At the HSE06 level, Pb substituting for In in Mg3Au2In (space group Pmc21) (1 in 4) shows a mean density of states in a window of roughly ±0.4 eV centred on E$_{F}$ of 0.252 states/eV per atom.
At the SCAN+rVV10 level, a (010) slab of Hf$_{2}$CuGe (space group No. 11) (d$_{slab}$ = 3.7 Å) shows a calculated energy band gap of 0.00 eV.
At the HSE06 level, a film, in (100) orientation, of LuAu$_{3}$ (ca. 7 Å thick, outermost gold exchanged for palladium) shows a vacuum work function of 3.98 eV.
According to HSE06, a neutral vacant F site (VF) in MgCrF$_{6}$ (space group No. 149) (24 atoms per supercell) has a calculated gap between the highest occupied and lowest unoccupied levels of 0.903 eV, a net spin magnetisation per cell of 7 μB and a largest atomic spin magnetic moment of 2.460 μB.
According to rev-vdW-DF2, a film, in (001) orientation, of PbCl$_{2}$ (ca. 9 Å thick, outermost chlorine exchanged for fluorine) has an ionisation energy of 6.60 eV.
According to PBEsol, the (001) surface of HfPtPd2 (space group Cmcm) (6.9 Å film) has a mean density of states in a window of roughly ±0.2 eV centred on E$_{F}$ of 0.509 states/eV per atom.
At the TASK level, MnBiS$_{2}$Cl (space group No. 62) (remark: not the ground state) shows a largest atomic spin magnetic moment of 4.595 μB.
At the r2SCAN level, Hf at the Co position (HfCo) in PdCoO$_{2}$ delafossite (1/7 substitution) shows a lattice constant a of 2.869 Å, a unit-cell parameter c of 18.02 Å, a ⟨d⟩ from the doped site to its 6 NNs of 2.059 Å and a volume change per atom of 4.607 %.
At the r²SCAN+D3(BJ) level, Ag at the Ga position (AgGa) in 3C-GaP (1/27 substitution) (remark: doubtful: the moment doesn't fit the electron count, so bands are partly filled on this k-mesh) shows a net spin magnetisation per cell of 1.25 μB and a largest atomic spin magnetic moment of 0.140 μB.
At the PBEsol level, C at the B position (CB) in W$_{2}$FeB$_{2}$ (space group No. 127) (1/12 substitution) shows a mean density of states in a window of roughly ±0.4 eV centred on E$_{F}$ of 0.536 states/eV per atom, a spin polarization near the Fermi level of -32.46 %, a net spin magnetisation per cell of 9.171 μB and a largest atomic spin magnetic moment of 1.462 μB.
According to DD-RSH-CAM, a neutral vacant H site (VH) in Cs$_{3}$H$_{2}$F (space group No. 164) (24 atoms per supercell) has a calculated largest spacing between adjacent energy levels near the Fermi level of 3.018 eV, a calculated gap between the highest occupied and lowest unoccupied levels of 2.298 eV, a net spin magnetisation per cell of 1 μB and a largest atomic spin magnetic moment of 0.022 μB.
At the PBEsol level, Sr substituting for Sc in ScAl4N5 (space group I-4m2) (1 in 5) shows a net spin magnetisation per cell of 1 μB and a largest atomic spin magnetic moment of 0.127 μB.
According to PBEsol, a neutral vacant B site (VB) (site 2 of 5) in InB$_{5}$N$_{4}$As$_{2}$ (space group No. 8) (36 atoms per supercell) has a mean density of states in a window of roughly ±0.4 eV centred on E$_{F}$ of 0.079 states/eV per atom.
At the r²SCAN+D3(BJ) level, a neutral vacant Mg site (VMg) in Ca$_{4}$Mg (space group No. 9) (supercell of 30 atoms, under calcium-rich conditions) (remark: doubtful: it includes the strain energy of another functional's geometry) shows a formation energy of 0.68 eV.
At the r²SCAN+SOC level, WPt$_{2}$Cu (space group No. 65) shows a calculated energy band gap of 0.00 eV.
According to HSE12s, a (11-20) slab of BeZn$_{4}$S$_{3}$Te$_{2}$ (space group No. 160) (d$_{slab}$ = 5.9 Å) has a conduction band minimum below the vacuum level of 3.52 eV.